DFT results

| formula | case | theory | remark | theoretical change in the band gap on doping (between the host-like band edges) [eV] |
|---|---|---|---|---|
| InP (F-43m) with Hg on 6.25% of the In sites (1.2×10²¹ cm⁻³) | periodic array of neutral dopants, at the undoped r2SCAN+rVV10 lattice, no spin-orbit coupling | LAK on r²SCAN geometries | the same calculation in HSE06 missed its lab check | -0.153 |
| Ti-doped rutile GeO2 (P42/mnm) with 4.17% of the Ge sites substituted (1.5×10²¹ cm⁻³) | neutral dopants in a periodic supercell, undoped r2SCAN lattice parameters, without SOC | LAK on r²SCAN geometries | the same calculation in HSE06 missed its lab check; other states lie between the host-like edges | 0.200 |
| CdTe (F-43m) at a substitutional Cl doping level of 2.3×10²⁰ cm⁻³ (Te-site dopant fraction x = 1.56%) | neutral dopants in a periodic supercell, lattice constants fixed at the undoped r2SCAN+rVV10 values, without SOC | TASK on r²SCAN geometries | the same calculation in HSE06 missed its lab check | -0.060 |
| heavily cadmium-doped 4H-SiC (P6_3mc) with 1.56% carbon-site substitution (7.6×10²⁰ cm⁻³) | periodic neutral impurity centers of 3m symmetry, hexagonal site with a first shell of 4 Si, pristine r2SCAN lattice vectors, non-SOC calculation | r²SCAN | not checked against measurements; other states lie between the host-like edges | 0.158 |
| GaAlAs2 (P-4m2) with Mg on 12.5% of the Ga sites (1.4×10²¹ cm⁻³) | ordered alloy, periodic array of neutral dopants, at the undoped r2SCAN lattice, no spin-orbit coupling | HSE06 on r²SCAN geometries | this method missed its lab check | 0.122 |
| MgZnO2 (Pmc21) with W on 3.12% of the Mg sites (6.6×10²⁰ cm⁻³) | ordered alloy, periodic array of neutral dopants, at the undoped r2SCAN lattice, site symmetry m, no spin-orbit coupling | r²SCAN | the same calculation in HSE06 missed its lab check; another form is close in energy, and other methods may prefer it | 0.130 |
| anatase-phase TiO2 (space group I41/amd) with 6.25% of the Ti atoms replaced by Ta (1.8×10²¹ cm⁻³) | neutral dopants in a periodic supercell, undoped r2SCAN lattice parameters, without SOC | HSE06 on r²SCAN geometries | this method missed its lab check | -0.008 |
| B-doped β-Ga2O3 (C2/m, 1.67% of Ga sites substituted, 6.3×10²⁰ cm⁻³) | neutral impurity under periodic boundary conditions, site surrounded by 4 O, site-symmetry group m (Cs), cell held at the undoped r2SCAN lattice, without spin-orbit coupling | LAK on r²SCAN geometries | the same calculation in HSE06 missed its lab check; another form is close in energy, and other methods may prefer it; other states lie between the host-like edges | 0.013 |